First-principles data

At the DFT-r2SCAN level, SrMgCoN₂ (C2/m, monoclinic) (temperature: 600) shows a 4-phonon to total scattering rate ratio for heat-carrying modes (phonon BTE, r2SCAN, 600 K) of 9.9 % and a Λ50 at 600 K (phonon BTE, r2SCAN) of 22.7 nm.